Simulation summary

Within HSE06+BSE, ZnMg2BeS4 (P-42m, tetragonal) is found to have a refractive index at 589 nm with excitons of 2.363.

Within HSE06, Fe5SiAs (P4/mmm, tetragonal) is found to have a net moment of 1.9 μB/atom.

Within LDA+SOC, rock-salt InN (Fm-3m) (remark: doubtful: the gap is so narrow that the bands may be crossed or inverted) is found to have a theoretical band gap of 0.1 eV. In experiments on InN (wurtzite, P63mc), the band gap is 0.7 eV (298 K, approximate).

Within TM, VTaSi2 (P2/m, monoclinic) is found to have a density of states within about 0.2 eV of the Fermi level of 0.598 states/eV per atom and a mean Fermi velocity of 5.061 10⁵ m/s.

Within revTPSS, NbTiCN (P4mm, tetragonal) is found to have a density of states within about 0.2 eV of the Fermi level of 0.412 states/eV per atom.

Within r²SCAN, ZnCu2La2 (Immm, orthorhombic) is found to have a density of states within about 0.2 eV of the Fermi level of 0.726 states/eV per atom, a Drude plasma energy (mean over directions) of 3.482 eV and a resistivity times mean free path, ρλ (mean over directions) of 17.08 10⁻¹⁶ Ω m².

Within GGA-PBEsol, In2GaSb3 (P3m1) is found to have an elastic constant C44 of 19.92 GPa, a Poisson's ratio (Hill average) of 0.291, a Vickers hardness (empirical estimate) of 3.275 GPa, a longitudinal speed of sound in a polycrystal of 3.611 km/s, a transverse speed of sound in a polycrystal of 1.962 km/s and an elastic Debye temperature of 203.9 K.

Within LDA, ZnLaMg (P-62m, hexagonal) is found to have a density of states within about 0.2 eV of the Fermi level of 0.886 states/eV per atom.

Within GGA-PBEsol, SnAg2CdTe4 (I-42m, tetragonal) is found to have an elastic constant C44 of 19.19 GPa, a Poisson's ratio (Hill average) of 0.363, a longitudinal speed of sound in a polycrystal of 3.213 km/s, a transverse speed of sound in a polycrystal of 1.488 km/s and an elastic Debye temperature of 155.8 K.

ordered TiNiGe0.5Si0.5 (P4mm, tetragonal) was studied in HSE06, where its density of states within about 0.2 eV of the Fermi level equals 0.305 states/eV per atom.

Within r²SCAN, LaNa2Ba (P4/mmm, tetragonal) (at the lattice parameters of BaCa2La) is found to have a resistivity times mean free path, ρλ (in the basal plane) of 14.29 10⁻¹⁶ Ω m² and a resistivity times mean free path, ρλ (along c) of 30.98 10⁻¹⁶ Ω m².

Within GGA-PBEsol, AgMgSc4 (P4/mmm, tetragonal) (remark: doubtful) is found to have a resistivity from phonons at 300 K (in the basal plane) of 74.50 μΩ cm, a resistivity from phonons at 300 K (along c) of 217.4 μΩ cm, an electron-phonon coupling constant λ of 0.805 and an electrons' mean free path at 300 K of 1.477 nm.